DFT results

PBE gives Pb7SnS4Se4 in Cmmm a lowest optical phonon at the zone centre (negative if imaginary) of -96.48 cm⁻¹. PET-OMat-S (machine-learned potential) predicts that CsCl-type ruthenium monosilicide (+3.6% shear strain between [001] and [110]) has a lowest optical phonon at the zone centre (negative if imaginary) of 186.0 cm⁻¹. rev-vdW-DF2 predicts that trigonal MoSnTe4 in P3m1, no. 156 has a lowest optical phonon at the zone centre (negative if imaginary) of 17.28 cm⁻¹. r2SCAN+D3(BJ) gives VOCl in Pmmn (+1.5% biaxial strain in the (001) plane) a lowest optical phonon at the zone centre (negative if imaginary) of -508.7 cm⁻¹. CHGNet 0.3.0 (machine-learned potential) gives orthorhombic ordered Sn0.125Si0.375Ge0.5 in Amm2, no. 38 (-3% biaxial strain in the (001) plane) a lowest optical phonon at the zone centre (negative if imaginary) of 28.27 cm⁻¹. PBE predicts that rhombohedral Al2NP in R3m, no. 160 has a lowest optical phonon at the zone centre (negative if imaginary) of 151.9 cm⁻¹. PBEsol gives trigonal Rb2PtC2 in P-3m1, no. 164 a lowest optical phonon at the zone centre (negative if imaginary) of 36.79 cm⁻¹. PET-OMat-S (machine-learned potential) gives tetragonal Ga2S2Te in I4/mmm, no. 139 a lowest optical phonon at the zone centre (negative if imaginary) of 26.08 cm⁻¹. SevenNet-0 (machine-learned potential) gives tetragonal CdScGaC2 in P-4m2, no. 115 a lowest optical phonon at the zone centre (negative if imaginary) of 86.68 cm⁻¹. MACE-MPA-0 (machine-learned potential) predicts that tetragonal Fe3PtCo in P4mm, no. 99 has a lowest optical phonon at the zone centre (negative if imaginary) of 59.19 cm⁻¹. SevenNet-l3i5+D3(BJ) (machine-learned potential) gives monoclinic Na2ZnHfO4 in C2/m, no. 12 (+2.4% shear strain between [010] and [100]) a lowest optical phonon at the zone centre (negative if imaginary) of 102.8 cm⁻¹. GFN1-xTB (tight binding) gives a 2D sheet of niobium diselenide (NbSe2) (+2.4% biaxial strain in its plane) a lowest optical phonon at the zone centre (negative if imaginary) of 106.0 cm⁻¹. MEAM (force field) predicts that hcp cobalt has a lowest optical phonon at the zone centre (negative if imaginary) of 157.4 cm⁻¹. r²SCAN gives orthorhombic SnTiSi2O8 in Cmmm, no. 65 a lowest optical phonon at the zone centre (negative if imaginary) of 148.5 cm⁻¹. optB88-vdW gives rhombohedral ordered GeS0.5Se0.5 in R-3m, no. 166 a lowest optical phonon at the zone centre (negative if imaginary) of -110.7 cm⁻¹. MACE-MPA-0 (machine-learned potential) predicts that monoclinic ZrMo3N4 in P2/m, no. 10 has a lowest optical phonon at the zone centre (negative if imaginary) of -106.8 cm⁻¹. PET-MAD-S 1.6+D3(BJ) (machine-learned potential) predicts that Ba2YNbO6 in Fm-3m (+1% biaxial strain in the (111) plane) has a lowest optical phonon at the zone centre (negative if imaginary) of -86.85 cm⁻¹. PET-OMat-S (machine-learned potential) gives tetragonal CrCoAs in P4/nmm, no. 129 a lowest optical phonon at the zone centre (negative if imaginary) of 116.9 cm⁻¹. PBEsol predicts that orthorhombic ScPb2TaO6 in Pmm2, no. 25 has a lowest optical phonon at the zone centre (negative if imaginary) of -79.95 cm⁻¹. r²SCAN predicts that monoclinic silver(I) carbonate (Ag2CO3) in P21/m, no. 11 (+4.5% biaxial strain in the (100) plane) has a lowest optical phonon at the zone centre (negative if imaginary) of 22.55 cm⁻¹. PBE predicts that rhombohedral Al2CS in R3m, no. 160 (-1.2% biaxial strain in the (0001) plane) has a lowest optical phonon at the zone centre (negative if imaginary) of 145.3 cm⁻¹ and a mean electronic relative permittivity of 7.000. PBEsol predicts that tetragonal ordered Mo0.5W0.5O3 in P4/mmm, no. 123 (+1.5% biaxial strain in the (001) plane) has a lowest optical phonon at the zone centre (negative if imaginary) of -422.5 cm⁻¹. PBE predicts that double perovskite MgPb2TeO6 in Fm-3m, no. 225 has a lowest optical phonon at the zone centre (negative if imaginary) of -112.0 cm⁻¹. PET-OMat-S (machine-learned potential) predicts that RbFe2O6 in Fd-3m has a lowest optical phonon at the zone centre (negative if imaginary) of 93.91 cm⁻¹. PET-OMat-S (machine-learned potential) gives tetragonal CoNiCu2 in P4mm, no. 99 a lowest optical phonon at the zone centre (negative if imaginary) of 130.6 cm⁻¹. PBE+D3(BJ) gives monoclinic antimony sulfide (Sb2S3) in C2/m, no. 12 (+3% biaxial strain in the (001) plane, other dimensions held) a lowest optical phonon at the zone centre (negative if imaginary) of 30.54 cm⁻¹. PET-OMat-S (machine-learned potential) gives GaBP2 in P-4m2 (on the lattice of InBP2) a lowest optical phonon at the zone centre (negative if imaginary) of 177.9 cm⁻¹. PET-OMAD-S (machine-learned potential) predicts that Ta2NbMoP4 in Pmm2 has a lowest optical phonon at the zone centre (negative if imaginary) of 110.8 cm⁻¹. LDA predicts that tetragonal NaCuS in P4/nmm, no. 129 has a lowest optical phonon at the zone centre (negative if imaginary) of 91.07 cm⁻¹. PET-MAD-S 1.6 (machine-learned potential) gives CdCu3S4 in P3m1 a lowest optical phonon at the zone centre (negative if imaginary) of 35.73 cm⁻¹. PBEsol predicts that wolframite-type indium vanadate has a lowest optical phonon at the zone centre (negative if imaginary) of 89.49 cm⁻¹, a mean electronic relative permittivity of 6.928 and a long-wavelength refractive index (mean over directions) of 2.632. SevenNet-l3i5 (machine-learned potential) predicts that monoclinic GaAl2Sb2As in Cm, no. 8 has a lowest optical phonon at the zone centre (negative if imaginary) of 50.80 cm⁻¹.